Calculated properties

Calculations on VOCl$_{3}$ + SiHCl$_{3}$ → VO(SiCl$_{3}$)Cl$_{2}$ + HCl (silylation, gas phase) with transition-state theory with Eckart tunneling on CCSD(T)//ωB97X-D3(BJ) (remark: not checked against measurements; its basis overbinds saddles with such heavy atoms, so the barrier is probably too low) yield a log10 rate constant (cm3 molecule-1 s-1, 100 °C, high-P limit) of -38.7, a log10 rate constant (cm3 molecule-1 s-1, 200 °C, high-P limit) of -33.6, a log10 rate constant (cm3 molecule-1 s-1, 300 °C, high-P limit) of -30.2 and a log10 rate constant (cm3 molecule-1 s-1, 400 °C, high-P limit) of -27.9.
With DD-PBE0 on HSE06 geometries, we obtain for Pt at the Ti position in rutile (TiO$_{2}$) (charge -1, spin 1/2, about D2h symmetry) an integrated spin density summed over all O sites of 0.11 electrons, an integrated spin density summed over all Pt sites of 0.40 electrons and an integrated spin density summed over all Ti sites of 0.49 electrons.
With ωB97M-V//ωB97X-D3(BJ), we obtain for RuH$_{2}$(PF$_{3}$)$_{3}$ + CH$_{3}$OH → RuH$_{3}$(CH$_{3}$O)(PF$_{3}$)$_{3}$ (gas phase, oxidative addition) (remark: this method missed its lab check on transition metals' reaction enthalpies; a species has a lower, rearranged form; a species is a high-lying quintet, not what would really form) a H(products) − H(reactants) at 298 K of 529.7 kJ mol⁻¹, a reaction Gibbs energy Δ$_{r}$G at 100 °C and 1 bar of 567.6 kJ mol⁻¹, a reaction Gibbs energy Δ$_{r}$G at 200 °C and 1 bar of 579.8 kJ mol⁻¹, a reaction Gibbs energy Δ$_{r}$G at 300 °C and 1 bar of 592.0 kJ mol⁻¹ and a reaction Gibbs energy Δ$_{r}$G at 400 °C and 1 bar of 604.3 kJ mol⁻¹.
With HSE, we obtain for O vacancy near the amorphous La$_{2}$O$_{3}$/amorphous SiO$_{2}$ interface (1.5 Å into the amorphous La2O3 from interface 2, at a site bonded to 4 La) (remark: one site in one model; a lower electronic state wasn't relaxed; a nearby site is lower; a lower state of another sort isn't counted; not converged with the cell's size; this method missed its lab check; includes rebonding) a vertical charge transition level above the VBM of amorphous La$_{2}$O$_{3}$ (charge +1 → 0) of 4.39 eV, an ionic relaxation energy in charge state 0 after a vertical transition from charge state +1 of 0.77 eV, a vertical charge transition level above the VBM of amorphous La$_{2}$O$_{3}$ (charge 0 → +1) of 2.82 eV, an ionic relaxation energy in charge state +1 after a vertical transition from charge state 0 of 0.81 eV and a total mass-weighted displacement, +1/0 of 5.3 amu^½ Å.
With LDA + Kubo-Greenwood on PBEsol geometries, we obtain for a random distribution of Hf on the Ir sublattice of Ir [Fm$\bar{3}$m] (2.9 per 100 lattice sites, atoms at rest, averaged over directions) (remark: spin-orbit coupling, which is left out, would probably raise it) an electrical resistivity in the T → 0 limit of 9.3 μΩ-cm and a concentration-normalised residual resistivity of the defects of 3.2 μΩ cm per % of sites.
With PBEsol ΔSCF on r2SCAN+rVV10 geometries, we obtain for a C atom (in C7H12HfNO; bonded to 3 H and N; one of 2 alike) of the adsorbed product of the step O-Hf(C5H5)(NMe2)2* + H2O → O-Hf(C5H5)(NMe2)(OH)* + HNMe2 (earlier: HfCp(NMe2)3 binds at O-H and loses NMe2 as HNMe2) on amorphous Ta2O5 with 4.7 OH per nm² (coverage 0.79 per nm²) (remark: its lab check passed, but had no case like this; one small patch, and a learned potential made the glass; the surface is metastable, as it has a lower form; the product may have lower forms) a C 1s core ionization energy (relative to the vacuum level of the surface with no adsorbate, calibrated using one experimental peak) of 290.16 eV.
With HSE06 ΔSCF on r2SCAN+rVV10 geometries, we obtain for a Hf atom (in C8H19HfO3; bonded to 3 O, and to 2 O of the surface) of the adsorbed product of the step O-Hf(OtBu)3* + H2O → O-Hf(OH)(OtBu)2* + tBuOH (earlier: Hf(OtBu)4 binds at O-H and loses OtBu as tBuOH) on OH-terminated m-HfO$_{2}$($\bar{1}$11) (terminal OH: 2.3 nm⁻², bridging OH: 2.3 nm⁻²) (coverage 0.76 per nm²) (remark: its lab check passed, but had no case like this; its calibration, in a metal, may not carry over; the product may have lower forms; less sure for a transition metal in a compound) a Hf 4f7/2 core ionization energy (relative to the vacuum level of the surface with no adsorbate, calibrated using one experimental peak) of 21.38 eV.
With rev-vdW-DF2, we obtain for the Mo(111) slab with a single Hf-for-Mo substitution at 0.7 Å depth a Hf height above the topmost atoms of the clean surface of -0.53 Å, an off-site displacement of Hf of 0.20 Å, a shortest Hf–Mo distance of 2.75 Å, a Bader charge on Hf of 0.81 e and a max. host atom displacement of 0.20 Å.
With LDA on r2SCAN+rVV10 geometries, we obtain for N_O at the 180° (21$\bar{3}$0) domain wall in wurtzite ZnO (an IDB* with a kink every 2½ cells, whose step moves those kinks, charge -1, one defect per 89 Å² of wall) (remark: not checked against measurements; uncorrected for its images' field, which can attract the wall) an energy barrier for the domain wall to step through the defect in the easier direction of 0.451 eV, a ΔE‡ of the domain-wall step through the defect, harder direction of 0.453 eV, an overall activation energy for the domain wall to cross the defect, easier direction of 0.663 eV and an overall energy barrier for the domain wall to pass the defect, harder direction of 0.683 eV.
With r²SCAN, we obtain for Al on N's site in a stack of amorphous ZrO2 between TiN(001) electrodes with 5.2 more O per nm² (1.8 Å from the electrode's outer plane at interface 1, at a site bonded to 5 Ti, 8.6×10¹³ per cm²) (remark: one site in one model; the defect moves or rebonds away from this site; includes another atom's leaving its site; includes a wider rearrangement of the stack; not checked against measurements) a formation energy at the electrode's Fermi level (against fcc Al and N2 molecules) of -1.08 eV.
Calculations on interstitial H near the HfO$_{2}$/Ge(001) interface (1.2 Å into the Ge from interface 2, the lower (001) face of Ge against HfO2, bonded to 1 O at charge +1, bonded to 1 O at charge -1) with r²SCAN (remark: one site in one model; one charge is only metastable; includes a wider rearrangement of the stack; the H stays a proton, with its electrons on the stack's own atoms; its depth differs with its charge; the same calculation in HSE06 missed its lab check) yield a (+1/-1) charge transition level above the Ge VBM of 0.39 eV.
With r2SCAN+rVV10, we obtain for a C atom (in C12H10Co2O6; bonded to O and Co; one of 3 alike) of reacted dicobalt hexacarbonyl tert-butylacetylene (rearranged) on bare (10$\bar{1}$0) face of AlN (coverage 0.59 per nm²) (remark: other products may be lower) a C–O bond length of 1.14 Å, a C–Co bond length of 1.78 Å and a z − z(top heavy atom of the adsorbate-free surface) of 2.4 Å.